Relaxed structures from a DFT study of these cases, among others:
- a bilayer of MoSiGeN4 (N-Si-N-Mo-N-Ge-N from the bottom) on MoSi2N4 in AbBcBbA BcCaCcB stacking; sites lettered from the bottom, anions in capitals, strained to a common lattice
- a bilayer of MoSiGeN4 (N-Si-N-Mo-N-Ge-N from the bottom) on MoSi2N4 in AbBcBbA CaAbAaC stacking; sites lettered from the bottom, anions in capitals, strained to a common lattice
- a bilayer of MoSiGeN4 (N-Si-N-Mo-N-Ge-N from the bottom) on MoSi2N4 midway between AbBcBbA BcCaCcB and AbBcBbA CaAbAaC stacking; sites lettered from the bottom, anions in capitals, strained to a common lattice
- a bilayer of MoSiGeN4 (N-Si-N-Mo-N-Ge-N from the bottom) on MoSi2N4 in AbBcBbA AbBcBbA stacking; sites lettered from the bottom, anions in capitals, strained to a common lattice
- a bilayer of MoSiGeN4 (N-Si-N-Mo-N-Ge-N from the bottom) on MoSi2N4 sliding from AbBcBbA BcCaCcB to AbBcBbA CaAbAaC stacking; sites lettered from the bottom, anions in capitals, strained to a common lattice
- a bilayer of MoSiGeN4 (N-Si-N-Mo-N-Ge-N from the bottom) on MoSi2N4 with its upper layer shifted 1/6 of the cell's long diagonal from AbBcBbA AbBcBbA stacking; sites lettered from the bottom, anions in capitals, strained to a common lattice
- a bilayer of MoSiGeN4 (N-Si-N-Mo-N-Ge-N from the bottom) on MoSi2N4 with its upper layer shifted 5/12 of the cell's long diagonal from AbBcBbA AbBcBbA stacking; sites lettered from the bottom, anions in capitals, strained to a common lattice
- a bilayer of MoSiGeN4 (N-Si-N-Mo-N-Ge-N from the bottom) on MoSi2N4 with its upper layer shifted 7/12 of the cell's long diagonal from AbBcBbA AbBcBbA stacking; sites lettered from the bottom, anions in capitals, strained to a common lattice

They can include metastable forms, forms that only their symmetry keeps from distorting, and reference structures, such as a clean host or a free molecule. Many lattices were held, and may come from another functional.

A free-standing sheet (1 Ge, 1 Mo, 4 N and 1 Si atoms), relaxed in r2SCAN+rVV10 with the lattice free:
7
Lattice="2.548 -1.4711 0 2.548 1.4711 0 0 0 22" pbc="T T F"
N 0 0 7.424
Si 1.699 0 7.9
N 1.699 0 9.637
Mo 3.397 0 10.869
N 1.699 0 12.097
Ge 1.699 0 13.948
N 0 0 14.576

A free-standing sheet (1 Ge, 1 Mo, 4 N and 1 Si atoms), relaxed in r2SCAN+rVV10:
7
Lattice="2.5659 -1.4711 0 2.5659 1.4711 0 0 0 22" pbc="T T F"
N 0.004 0 7.43
Si 1.712 0 7.902
N 1.707 0 9.64
Mo 3.416 0 10.869
N 1.707 0 12.094
Ge 1.712 0 13.946
N 0.005 0 14.568

A free-standing sheet (1 Mo, 4 N and 2 Si atoms), relaxed in r2SCAN+rVV10:
7
Lattice="2.5248 -1.4577 0 2.5248 1.4577 0 0 0 21" pbc="T T F"
N 0 0 7.039
Si 1.683 0 7.524
N 1.683 0 9.26
Mo 3.366 0 10.5
N 1.683 0 11.74
Si 1.683 0 13.476
N 0 0 13.961

A free-standing sheet (1 Ge, 1 Mo, 4 N and 1 Si atoms), relaxed in r2SCAN+rVV10:
7
Lattice="2.5248 -1.4577 0 2.5248 1.4577 0 0 0 22" pbc="T T F"
N 0 0 7.407
Si 1.683 0 7.893
N 1.683 0 9.629
Mo 3.366 0 10.868
N 1.683 0 12.103
Ge 1.683 0 13.953
N 0 0 14.597

A free-standing sheet (1 Ge, 2 Mo, 8 N and 3 Si atoms), relaxed in r2SCAN+rVV10:
14
Lattice="2.5248 -1.4577 0 2.5248 1.4577 0 0 0 32" pbc="T T F"
N 0 0 7.196
Si 1.683 0 7.681
N 1.683 0 9.417
Mo 3.366 0 10.657
N 1.683 0 11.896
Si 1.683 0 13.632
N 0 0 14.116
N 0 0 17.616
Si 1.683 0 18.101
N 1.683 0 19.836
Mo 3.366 0 21.075
N 1.683 0 22.31
Ge 1.683 0 24.16
N 0 0 24.805

A free-standing sheet (1 Ge, 2 Mo, 8 N and 3 Si atoms), relaxed in r2SCAN+rVV10 with the layers' lateral shift held:
14
Lattice="2.5248 -1.4577 0 2.5248 1.4577 0 0 0 32" pbc="T T F"
N 0.01 0 7.318
Si 1.693 0 7.804
N 1.688 0 9.539
Mo 3.369 0 10.779
N 1.683 0 12.019
Si 1.671 0 13.754
N 5.036 0 14.238
N 0.854 0 17.495
Si 2.536 0 17.978
N 2.525 0 19.714
Mo 4.206 0 20.953
N 2.521 0 22.188
Ge 2.515 0 24.037
N 0.832 0 24.682

A free-standing sheet (1 Ge, 2 Mo, 8 N and 3 Si atoms), relaxed in r2SCAN+rVV10:
14
Lattice="2.5248 -1.4577 0 2.5248 1.4577 0 0 0 32" pbc="T T F"
N 0 0 7.453
Si 1.683 0 7.938
N 1.683 0 9.674
Mo 3.366 0 10.913
N 1.683 0 12.153
Si 1.683 0 13.888
N 0 0 14.371
N 1.683 0 17.361
Si 3.366 0 17.844
N 3.366 0 19.58
Mo 0 0 20.819
N 3.366 0 22.054
Ge 3.366 0 23.903
N 1.683 0 24.548

A free-standing sheet (1 Ge, 2 Mo, 8 N and 3 Si atoms), relaxed in r2SCAN+rVV10 with the layers' lateral shift held:
14
Lattice="2.5248 -1.4577 0 2.5248 1.4577 0 0 0 32" pbc="T T F"
N 5.046 0 7.428
Si 1.679 0 7.913
N 1.681 0 9.649
Mo 3.365 0 10.889
N 1.683 0 12.129
Si 1.688 0 13.864
N 0.005 0 14.347
N 2.099 0 17.385
Si 3.784 0 17.869
N 3.787 0 19.604
Mo 0.421 0 20.843
N 3.788 0 22.078
Ge 3.791 0 23.928
N 2.108 0 24.573

A free-standing sheet (1 Ge, 2 Mo, 8 N and 3 Si atoms), relaxed in r2SCAN+rVV10 with the layers' lateral shift held:
14
Lattice="2.5248 -1.4577 0 2.5248 1.4577 0 0 0 32" pbc="T T F"
N 0 0 7.41
Si 1.683 0 7.895
N 1.683 0 9.631
Mo 3.366 0 10.871
N 1.683 0 12.111
Si 1.684 0 13.846
N 0 0 14.329
N 2.525 0 17.403
Si 4.209 0 17.887
N 4.208 0 19.622
Mo 0.841 0 20.861
N 4.208 0 22.096
Ge 4.208 0 23.946
N 2.525 0 24.59

A free-standing sheet (1 Ge, 2 Mo, 8 N and 3 Si atoms), relaxed in r2SCAN+rVV10 with the layers' lateral shift held:
14
Lattice="2.5248 -1.4577 0 2.5248 1.4577 0 0 0 32" pbc="T T F"
N 0.003 0 7.428
Si 1.687 0 7.913
N 1.685 0 9.649
Mo 3.367 0 10.889
N 1.683 0 12.128
Si 1.679 0 13.864
N 5.045 0 14.347
N 2.951 0 17.386
Si 4.634 0 17.869
N 4.629 0 19.604
Mo 1.261 0 20.843
N 4.627 0 22.078
Ge 4.625 0 23.928
N 2.942 0 24.573

A free-standing sheet (1 Ge, 2 Mo, 8 N and 3 Si atoms), relaxed in r2SCAN+rVV10:
14
Lattice="2.5248 -1.4577 0 2.5248 1.4577 0 0 0 32" pbc="T T F"
N 0 0 7.452
Si 1.683 0 7.937
N 1.683 0 9.673
Mo 3.366 0 10.913
N 1.683 0 12.153
Si 1.683 0 13.888
N 0 0 14.371
N 3.366 0 17.362
Si 0 0 17.844
N 0 0 19.58
Mo 1.683 0 20.819
N 0 0 22.054
Ge 0 0 23.903
N 3.366 0 24.548

A free-standing sheet (1 Ge, 2 Mo, 8 N and 3 Si atoms), relaxed in r2SCAN+rVV10 with the layers' lateral shift held:
14
Lattice="2.5248 -1.4577 0 2.5248 1.4577 0 0 0 32" pbc="T T F"
N 5.04 0 7.318
Si 1.674 0 7.803
N 1.679 0 9.539
Mo 3.364 0 10.779
N 1.683 0 12.019
Si 1.695 0 13.754
N 0.013 0 14.238
N 4.195 0 17.495
Si 0.83 0 17.978
N 0.841 0 19.714
Mo 2.527 0 20.953
N 0.845 0 22.188
Ge 0.852 0 24.037
N 4.218 0 24.682

A free-standing sheet (1 Ge, 1 Mo, 4 N and 1 Si atoms), relaxed in rev-vdW-DF2 with the lattice free:
7
Lattice="2.5592 -1.4775 0 2.5592 1.4775 0 0 0 22" pbc="T T F"
N 0 0 7.407
Si 1.706 0 7.888
N 1.706 0 9.636
Mo 3.412 0 10.867
N 1.706 0 12.093
Ge 1.706 0 13.958
N 0 0 14.601

A free-standing sheet (1 Ge, 1 Mo, 4 N and 1 Si atoms), relaxed in rev-vdW-DF2:
7
Lattice="2.5771 -1.4775 0 2.5771 1.4775 0 0 0 22" pbc="T T F"
N 0.004 0 7.409
Si 1.72 0 7.887
N 1.714 0 9.635
Mo 3.431 0 10.863
N 1.714 0 12.087
Ge 1.719 0 13.953
N 0.005 0 14.589

A free-standing sheet (1 Mo, 4 N and 2 Si atoms), relaxed in rev-vdW-DF2:
7
Lattice="2.5358 -1.464 0 2.5358 1.464 0 0 0 21" pbc="T T F"
N 0 0 7.023
Si 1.691 0 7.515
N 1.691 0 9.261
Mo 3.381 0 10.5
N 1.691 0 11.739
Si 1.691 0 13.485
N 0 0 13.977

A free-standing sheet (1 Ge, 1 Mo, 4 N and 1 Si atoms), relaxed in rev-vdW-DF2:
7
Lattice="2.5358 -1.464 0 2.5358 1.464 0 0 0 22" pbc="T T F"
N 0 0 7.386
Si 1.691 0 7.877
N 1.691 0 9.624
Mo 3.381 0 10.862
N 1.691 0 12.096
Ge 1.691 0 13.959
N 0 0 14.619

A free-standing sheet (1 Ge, 2 Mo, 8 N and 3 Si atoms), relaxed in rev-vdW-DF2:
14
Lattice="2.5358 -1.464 0 2.5358 1.464 0 0 0 32" pbc="T T F"
N 0 0 7.16
Si 1.691 0 7.652
N 1.691 0 9.399
Mo 3.381 0 10.638
N 1.691 0 11.877
Si 1.691 0 13.623
N 0 0 14.115
N 0 0 17.607
Si 1.691 0 18.098
N 1.691 0 19.845
Mo 3.381 0 21.083
N 1.691 0 22.317
Ge 1.691 0 24.18
N 0 0 24.84

A free-standing sheet (1 Ge, 2 Mo, 8 N and 3 Si atoms), relaxed in rev-vdW-DF2 with the layers' lateral shift held:
14
Lattice="2.5358 -1.464 0 2.5358 1.464 0 0 0 32" pbc="T T F"
N 0.009 0 7.277
Si 1.7 0 7.769
N 1.694 0 9.515
Mo 3.383 0 10.754
N 1.691 0 11.993
Si 1.679 0 13.739
N 5.059 0 14.23
N 0.859 0 17.491
Si 2.548 0 17.982
N 2.537 0 19.728
Mo 4.225 0 20.967
N 2.533 0 22.201
Ge 2.524 0 24.064
N 0.834 0 24.723

A free-standing sheet (1 Ge, 2 Mo, 8 N and 3 Si atoms), relaxed in rev-vdW-DF2:
14
Lattice="2.5358 -1.464 0 2.5358 1.464 0 0 0 32" pbc="T T F"
N 0 0 7.413
Si 1.691 0 7.904
N 1.691 0 9.651
Mo 3.381 0 10.89
N 1.691 0 12.129
Si 1.691 0 13.875
N 0 0 14.365
N 1.691 0 17.356
Si 3.381 0 17.847
N 3.381 0 19.593
Mo 0 0 20.831
N 3.381 0 22.065
Ge 3.381 0 23.928
N 1.691 0 24.588

A free-standing sheet (1 Ge, 2 Mo, 8 N and 3 Si atoms), relaxed in rev-vdW-DF2 with the layers' lateral shift held:
14
Lattice="2.5358 -1.464 0 2.5358 1.464 0 0 0 32" pbc="T T F"
N 5.068 0 7.387
Si 1.687 0 7.879
N 1.689 0 9.626
Mo 3.38 0 10.865
N 1.69 0 12.104
Si 1.696 0 13.85
N 0.005 0 14.34
N 2.108 0 17.38
Si 3.8 0 17.872
N 3.803 0 19.618
Mo 0.423 0 20.856
N 3.805 0 22.09
Ge 3.808 0 23.953
N 2.117 0 24.613

A free-standing sheet (1 Ge, 2 Mo, 8 N and 3 Si atoms), relaxed in rev-vdW-DF2 with the layers' lateral shift held:
14
Lattice="2.5358 -1.464 0 2.5358 1.464 0 0 0 32" pbc="T T F"
N 0 0 7.369
Si 1.69 0 7.861
N 1.69 0 9.607
Mo 3.381 0 10.846
N 1.69 0 12.085
Si 1.692 0 13.831
N 0.001 0 14.322
N 2.536 0 17.399
Si 4.227 0 17.89
N 4.226 0 19.636
Mo 0.845 0 20.874
N 4.226 0 22.108
Ge 4.226 0 23.971
N 2.535 0 24.631

A free-standing sheet (1 Ge, 2 Mo, 8 N and 3 Si atoms), relaxed in rev-vdW-DF2 with the layers' lateral shift held:
14
Lattice="2.5358 -1.464 0 2.5358 1.464 0 0 0 32" pbc="T T F"
N 0.003 0 7.387
Si 1.694 0 7.879
N 1.692 0 9.626
Mo 3.382 0 10.865
N 1.69 0 12.104
Si 1.687 0 13.85
N 5.067 0 14.341
N 2.964 0 17.381
Si 4.655 0 17.871
N 4.649 0 19.618
Mo 1.267 0 20.856
N 4.648 0 22.09
Ge 4.644 0 23.953
N 2.954 0 24.613

A free-standing sheet (1 Ge, 2 Mo, 8 N and 3 Si atoms), relaxed in rev-vdW-DF2:
14
Lattice="2.5358 -1.464 0 2.5358 1.464 0 0 0 32" pbc="T T F"
N 0 0 7.412
Si 1.691 0 7.904
N 1.691 0 9.65
Mo 3.381 0 10.889
N 1.691 0 12.128
Si 1.691 0 13.874
N 0 0 14.365
N 3.381 0 17.357
Si 0 0 17.847
N 0 0 19.593
Mo 1.691 0 20.831
N 0 0 22.065
Ge 0 0 23.928
N 3.381 0 24.588

A free-standing sheet (1 Ge, 2 Mo, 8 N and 3 Si atoms), relaxed in rev-vdW-DF2 with the layers' lateral shift held:
14
Lattice="2.5358 -1.464 0 2.5358 1.464 0 0 0 32" pbc="T T F"
N 5.063 0 7.277
Si 1.682 0 7.769
N 1.687 0 9.515
Mo 3.379 0 10.754
N 1.69 0 11.993
Si 1.702 0 13.739
N 0.012 0 14.23
N 4.212 0 17.491
Si 0.832 0 17.982
N 0.845 0 19.728
Mo 2.537 0 20.967
N 0.848 0 22.201
Ge 0.857 0 24.064
N 4.238 0 24.723

A free-standing sheet (1 Ge, 1 Mo, 4 N and 1 Si atoms), relaxed in optB86b-vdW with the lattice free:
7
Lattice="2.5577 -1.4767 0 2.5577 1.4767 0 0 0 22" pbc="T T F"
N 0 0 7.404
Si 1.705 0 7.888
N 1.705 0 9.636
Mo 3.41 0 10.867
N 1.705 0 12.094
Ge 1.705 0 13.958
N 0 0 14.602

A free-standing sheet (1 Ge, 1 Mo, 4 N and 1 Si atoms), relaxed in optB86b-vdW:
7
Lattice="2.5756 -1.4767 0 2.5756 1.4767 0 0 0 22" pbc="T T F"
N 0.005 0 7.407
Si 1.719 0 7.887
N 1.713 0 9.636
Mo 3.429 0 10.865
N 1.713 0 12.089
Ge 1.718 0 13.953
N 0.005 0 14.591

A free-standing sheet (1 Mo, 4 N and 2 Si atoms), relaxed in optB86b-vdW:
7
Lattice="2.5348 -1.4635 0 2.5348 1.4635 0 0 0 21" pbc="T T F"
N 0 0 7.019
Si 1.69 0 7.514
N 1.69 0 9.261
Mo 3.38 0 10.5
N 1.69 0 11.739
Si 1.69 0 13.486
N 0 0 13.981

A free-standing sheet (1 Ge, 1 Mo, 4 N and 1 Si atoms), relaxed in optB86b-vdW:
7
Lattice="2.5348 -1.4635 0 2.5348 1.4635 0 0 0 22" pbc="T T F"
N 0 0 7.384
Si 1.69 0 7.878
N 1.69 0 9.625
Mo 3.38 0 10.864
N 1.69 0 12.098
Ge 1.69 0 13.96
N 0 0 14.621

A free-standing sheet (1 Ge, 2 Mo, 8 N and 3 Si atoms), relaxed in optB86b-vdW:
14
Lattice="2.5348 -1.4635 0 2.5348 1.4635 0 0 0 32" pbc="T T F"
N 0 0 7.162
Si 1.69 0 7.657
N 1.69 0 9.404
Mo 3.38 0 10.643
N 1.69 0 11.882
Si 1.69 0 13.629
N 0 0 14.123
N 0 0 17.601
Si 1.69 0 18.095
N 1.69 0 19.842
Mo 3.38 0 21.081
N 1.69 0 22.315
Ge 1.69 0 24.177
N 0 0 24.838

A free-standing sheet (1 Ge, 2 Mo, 8 N and 3 Si atoms), relaxed in optB86b-vdW with the layers' lateral shift held:
14
Lattice="2.5348 -1.4635 0 2.5348 1.4635 0 0 0 32" pbc="T T F"
N 0.009 0 7.277
Si 1.699 0 7.772
N 1.694 0 9.519
Mo 3.382 0 10.758
N 1.69 0 11.997
Si 1.678 0 13.744
N 5.056 0 14.238
N 0.859 0 17.486
Si 2.547 0 17.981
N 2.536 0 19.727
Mo 4.224 0 20.966
N 2.532 0 22.2
Ge 2.523 0 24.062
N 0.833 0 24.723

A free-standing sheet (1 Ge, 2 Mo, 8 N and 3 Si atoms), relaxed in optB86b-vdW:
14
Lattice="2.5348 -1.4635 0 2.5348 1.4635 0 0 0 32" pbc="T T F"
N 0 0 7.411
Si 1.69 0 7.906
N 1.69 0 9.653
Mo 3.38 0 10.892
N 1.69 0 12.131
Si 1.69 0 13.877
N 0 0 14.37
N 1.69 0 17.353
Si 3.38 0 17.847
N 3.38 0 19.593
Mo 0 0 20.832
N 3.38 0 22.066
Ge 3.38 0 23.928
N 1.69 0 24.589

A free-standing sheet (1 Ge, 2 Mo, 8 N and 3 Si atoms), relaxed in optB86b-vdW with the layers' lateral shift held:
14
Lattice="2.5348 -1.4635 0 2.5348 1.4635 0 0 0 32" pbc="T T F"
N 5.066 0 7.386
Si 1.686 0 7.881
N 1.688 0 9.628
Mo 3.379 0 10.867
N 1.69 0 12.106
Si 1.695 0 13.853
N 0.006 0 14.346
N 2.107 0 17.377
Si 3.798 0 17.871
N 3.802 0 19.618
Mo 0.423 0 20.856
N 3.803 0 22.091
Ge 3.807 0 23.953
N 2.117 0 24.614

A free-standing sheet (1 Ge, 2 Mo, 8 N and 3 Si atoms), relaxed in optB86b-vdW with the layers' lateral shift held:
14
Lattice="2.5348 -1.4635 0 2.5348 1.4635 0 0 0 32" pbc="T T F"
N 0 0 7.368
Si 1.69 0 7.863
N 1.69 0 9.61
Mo 3.379 0 10.849
N 1.69 0 12.088
Si 1.691 0 13.835
N 0.001 0 14.328
N 2.535 0 17.396
Si 4.226 0 17.89
N 4.224 0 19.636
Mo 0.845 0 20.875
N 4.224 0 22.109
Ge 4.224 0 23.971
N 2.534 0 24.632

A free-standing sheet (1 Ge, 2 Mo, 8 N and 3 Si atoms), relaxed in optB86b-vdW with the layers' lateral shift held:
14
Lattice="2.5348 -1.4635 0 2.5348 1.4635 0 0 0 32" pbc="T T F"
N 0.003 0 7.386
Si 1.693 0 7.881
N 1.691 0 9.628
Mo 3.38 0 10.867
N 1.69 0 12.106
Si 1.686 0 13.853
N 5.065 0 14.347
N 2.963 0 17.378
Si 4.653 0 17.871
N 4.647 0 19.618
Mo 1.267 0 20.856
N 4.646 0 22.091
Ge 4.642 0 23.953
N 2.952 0 24.614

A free-standing sheet (1 Ge, 2 Mo, 8 N and 3 Si atoms), relaxed in optB86b-vdW:
14
Lattice="2.5348 -1.4635 0 2.5348 1.4635 0 0 0 32" pbc="T T F"
N 0 0 7.411
Si 1.69 0 7.905
N 1.69 0 9.652
Mo 3.38 0 10.891
N 1.69 0 12.131
Si 1.69 0 13.877
N 0 0 14.371
N 3.38 0 17.354
Si 0 0 17.847
N 0 0 19.593
Mo 1.69 0 20.832
N 0 0 22.066
Ge 0 0 23.928
N 3.38 0 24.589

A free-standing sheet (1 Ge, 2 Mo, 8 N and 3 Si atoms), relaxed in optB86b-vdW with the layers' lateral shift held:
14
Lattice="2.5348 -1.4635 0 2.5348 1.4635 0 0 0 32" pbc="T T F"
N 5.061 0 7.277
Si 1.681 0 7.772
N 1.686 0 9.519
Mo 3.378 0 10.758
N 1.69 0 11.997
Si 1.701 0 13.743
N 0.013 0 14.238
N 4.21 0 17.486
Si 0.831 0 17.981
N 0.844 0 19.727
Mo 2.536 0 20.966
N 0.848 0 22.2
Ge 0.857 0 24.062
N 4.237 0 24.723

A free-standing sheet (1 Ge, 1 Mo, 4 N and 1 Si atoms), relaxed in LDA with the lattice free:
7
Lattice="2.5351 -1.4637 0 2.5351 1.4637 0 0 0 22" pbc="T T F"
N 0 0 7.444
Si 1.69 0 7.918
N 1.69 0 9.654
Mo 3.38 0 10.87
N 1.69 0 12.082
Ge 1.69 0 13.928
N 0 0 14.554

A free-standing sheet (1 Ge, 1 Mo, 4 N and 1 Si atoms), relaxed in LDA:
7
Lattice="2.5529 -1.4637 0 2.5529 1.4637 0 0 0 22" pbc="T T F"
N 0.005 0 7.452
Si 1.703 0 7.922
N 1.698 0 9.658
Mo 3.399 0 10.871
N 1.698 0 12.081
Ge 1.703 0 13.927
N 0.005 0 14.546

A free-standing sheet (1 Mo, 4 N and 2 Si atoms), relaxed in LDA:
7
Lattice="2.5131 -1.451 0 2.5131 1.451 0 0 0 21" pbc="T T F"
N 0 0 7.057
Si 1.675 0 7.542
N 1.675 0 9.276
Mo 3.351 0 10.5
N 1.675 0 11.724
Si 1.675 0 13.458
N 0 0 13.943

A free-standing sheet (1 Ge, 1 Mo, 4 N and 1 Si atoms), relaxed in LDA:
7
Lattice="2.5131 -1.451 0 2.5131 1.451 0 0 0 22" pbc="T T F"
N 0 0 7.428
Si 1.675 0 7.913
N 1.675 0 9.647
Mo 3.351 0 10.87
N 1.675 0 12.09
Ge 1.675 0 13.934
N 0 0 14.576

A free-standing sheet (1 Ge, 2 Mo, 8 N and 3 Si atoms), relaxed in LDA:
14
Lattice="2.5131 -1.451 0 2.5131 1.451 0 0 0 32" pbc="T T F"
N 0 0 7.163
Si 1.675 0 7.648
N 1.675 0 9.382
Mo 3.351 0 10.606
N 1.675 0 11.83
Si 1.675 0 13.564
N 0 0 14.049
N 0 0 17.689
Si 1.675 0 18.174
N 1.675 0 19.908
Mo 3.351 0 21.131
N 1.675 0 22.351
Ge 1.675 0 24.195
N 0 0 24.837

A free-standing sheet (1 Ge, 2 Mo, 8 N and 3 Si atoms), relaxed in LDA with the layers' lateral shift held:
14
Lattice="2.5131 -1.451 0 2.5131 1.451 0 0 0 32" pbc="T T F"
N 0.006 0 7.317
Si 1.682 0 7.802
N 1.678 0 9.536
Mo 3.353 0 10.76
N 1.676 0 11.984
Si 1.667 0 13.718
N 5.017 0 14.202
N 0.847 0 17.535
Si 2.521 0 18.02
N 2.514 0 19.754
Mo 4.188 0 20.977
N 2.511 0 22.197
Ge 2.505 0 24.041
N 0.83 0 24.683

A free-standing sheet (1 Ge, 2 Mo, 8 N and 3 Si atoms), relaxed in LDA:
14
Lattice="2.5131 -1.451 0 2.5131 1.451 0 0 0 32" pbc="T T F"
N 0 0 7.488
Si 1.675 0 7.973
N 1.675 0 9.707
Mo 3.351 0 10.931
N 1.675 0 12.155
Si 1.675 0 13.889
N 0 0 14.372
N 1.675 0 17.365
Si 3.351 0 17.849
N 3.351 0 19.583
Mo 0 0 20.806
N 3.351 0 22.026
Ge 3.351 0 23.87
N 1.675 0 24.512

A free-standing sheet (1 Ge, 2 Mo, 8 N and 3 Si atoms), relaxed in LDA with the layers' lateral shift held:
14
Lattice="2.5131 -1.451 0 2.5131 1.451 0 0 0 32" pbc="T T F"
N 5.023 0 7.462
Si 1.672 0 7.947
N 1.674 0 9.681
Mo 3.35 0 10.905
N 1.675 0 12.129
Si 1.68 0 13.862
N 0.005 0 14.346
N 2.09 0 17.391
Si 3.766 0 17.875
N 3.769 0 19.609
Mo 0.419 0 20.832
N 3.77 0 22.052
Ge 3.773 0 23.896
N 2.098 0 24.539

A free-standing sheet (1 Ge, 2 Mo, 8 N and 3 Si atoms), relaxed in LDA with the layers' lateral shift held:
14
Lattice="2.5131 -1.451 0 2.5131 1.451 0 0 0 32" pbc="T T F"
N 0 0 7.433
Si 1.675 0 7.918
N 1.675 0 9.652
Mo 3.351 0 10.876
N 1.675 0 12.1
Si 1.676 0 13.834
N 0 0 14.318
N 2.514 0 17.42
Si 4.19 0 17.904
N 4.188 0 19.637
Mo 0.837 0 20.861
N 4.188 0 22.081
Ge 4.188 0 23.925
N 2.513 0 24.567

A free-standing sheet (1 Ge, 2 Mo, 8 N and 3 Si atoms), relaxed in LDA with the layers' lateral shift held:
14
Lattice="2.5131 -1.451 0 2.5131 1.451 0 0 0 32" pbc="T T F"
N 0.003 0 7.461
Si 1.678 0 7.946
N 1.677 0 9.68
Mo 3.351 0 10.904
N 1.675 0 12.128
Si 1.672 0 13.862
N 5.022 0 14.346
N 2.937 0 17.392
Si 4.612 0 17.875
N 4.607 0 19.609
Mo 1.256 0 20.832
N 4.606 0 22.052
Ge 4.603 0 23.896
N 2.928 0 24.539

A free-standing sheet (1 Ge, 2 Mo, 8 N and 3 Si atoms), relaxed in LDA:
14
Lattice="2.5131 -1.451 0 2.5131 1.451 0 0 0 32" pbc="T T F"
N 0 0 7.487
Si 1.675 0 7.973
N 1.675 0 9.706
Mo 3.351 0 10.93
N 1.675 0 12.154
Si 1.675 0 13.888
N 0 0 14.373
N 3.351 0 17.366
Si 0 0 17.849
N 0 0 19.583
Mo 1.675 0 20.806
N 0 0 22.026
Ge 0 0 23.87
N 3.351 0 24.513

A free-standing sheet (1 Ge, 2 Mo, 8 N and 3 Si atoms), relaxed in LDA with the layers' lateral shift held:
14
Lattice="2.5131 -1.451 0 2.5131 1.451 0 0 0 32" pbc="T T F"
N 5.02 0 7.316
Si 1.669 0 7.802
N 1.673 0 9.535
Mo 3.349 0 10.759
N 1.675 0 11.983
Si 1.683 0 13.717
N 0.009 0 14.202
N 4.179 0 17.536
Si 0.829 0 18.02
N 0.837 0 19.754
Mo 2.514 0 20.977
N 0.84 0 22.197
Ge 0.846 0 24.041
N 4.196 0 24.684

A free-standing sheet (1 Ge, 2 Mo, 8 N and 3 Si atoms), relaxed in r2SCAN+rVV10 with the layers' lateral shift held:
14
Lattice="2.5248 -1.4577 0 2.5248 1.4577 0 0 0 32" pbc="T T F"
N 2.525 1.448 7.375
Si 1.683 -0.01 7.86
N 1.683 -0.004 9.596
Mo 3.366 -0.002 10.836
N 1.683 0 12.076
Si 1.684 0.012 13.811
N 2.525 -1.444 14.295
N 2.525 0.351 17.437
Si 4.209 0.352 17.921
N 4.208 0.364 19.657
Mo 0.841 0.366 20.896
N 4.208 0.368 22.13
Ge 4.208 0.375 23.98
N 2.525 0.375 24.625
